{"formula": "C1 Hf1 Te1 Zr1", "sg": "P-3m1", "xc": "r²SCAN", "closest Hf–C contact distance [Å]": 2.34, "closest Zr–C contact distance [Å]": 2.36, "closest Hf–Te contact distance [Å]": 2.94}
{"formula": "Ge1 In2 La2", "sg": "Cmcm", "xc": "r²SCAN", "closest In–Ge contact distance [Å]": 2.72, "minimum In–In interatomic distance [Å]": 2.76, "closest La–Ge contact distance [Å]": 3.17, "closest La–In contact distance [Å]": 3.34}
{"formula": "Cu1 F6 Fr1 Tl1", "sg": "Imma", "xc": "r²SCAN", "closest Cu–F contact distance [Å]": 1.87, "closest Tl–F contact distance [Å]": 2.15, "closest Fr–F contact distance [Å]": 3.28}
{"formula": "Y4Ag", "sg": "I4/m", "xc": "r²SCAN", "closest Y–Ag contact distance [Å]": 3.11}
{"formula": "O6 Pt2 Sr3", "sg": "C2/c", "xc": "r²SCAN", "closest Pt–O contact distance [Å]": 2.03, "closest Sr–O contact distance [Å]": 2.45}
{"formula": "K4 Li1 O12 Pu3", "sg": "P1", "xc": "r2SCAN+U", "closest Pu–O contact distance [Å]": 1.84, "closest Li–O contact distance [Å]": 2.01, "closest K–O contact distance [Å]": 2.79}
{"formula": "Ca1 F12 Fr4 Mg3", "sg": "R-3m", "xc": "r²SCAN", "closest Mg–F contact distance [Å]": 1.98, "closest Ca–F contact distance [Å]": 2.31, "closest Fr–F contact distance [Å]": 3.08}
{"formula": "Ag3 Au4 Mg2", "sg": "C2/m", "xc": "r²SCAN", "closest Mg–Au contact distance [Å]": 2.85, "minimum Ag–Ag interatomic distance [Å]": 2.86, "closest Ag–Au contact distance [Å]": 2.87}
{"formula": "Eu1 Lu1 Se2", "sg": "R-3m", "xc": "r²SCAN", "closest Lu–Se contact distance [Å]": 2.83, "closest Eu–Se contact distance [Å]": 3.01}
{"formula": "As1 Ce1 O3", "sg": "P21/c", "xc": "r2SCAN+U", "closest As–O contact distance [Å]": 1.74, "closest Ce–O contact distance [Å]": 2.38}
{"formula": "BaLu2PdO5", "sg": "P4/mbm", "xc": "r²SCAN", "closest Pd–O contact distance [Å]": 2.00, "closest Lu–O contact distance [Å]": 2.18, "closest Ba–O contact distance [Å]": 2.91}
{"formula": "Co1 Te4 Ti4", "sg": "Ibam", "xc": "r2SCAN+rVV10", "minimum Co–Co interatomic distance [Å]": 2.46, "closest Co–Ti contact distance [Å]": 2.54, "closest Ti–Te contact distance [Å]": 2.74}
{"formula": "SrNi2RuGa4", "sg": "R-3m", "xc": "r²SCAN", "closest Ni–Ga contact distance [Å]": 2.46, "closest Ru–Ga contact distance [Å]": 2.55, "closest Sr–Ga contact distance [Å]": 3.21}
{"formula": "B2 Fe3", "sg": "Immm", "xc": "r²SCAN", "minimum B–B interatomic distance [Å]": 1.73, "closest Fe–B contact distance [Å]": 2.07}
{"formula": "Cu1 Ga1 Ir1 Zn1", "sg": "F-43m", "xc": "r²SCAN", "closest Cu–Zn contact distance [Å]": 2.59, "closest Ir–Ga contact distance [Å]": 2.59, "closest Ir–Zn contact distance [Å]": 2.59}
{"formula": "Si1 Ti3", "sg": "P63/mmc", "xc": "r²SCAN", "minimum Ti–Ti interatomic distance [Å]": 2.73, "closest Ti–Si contact distance [Å]": 2.75}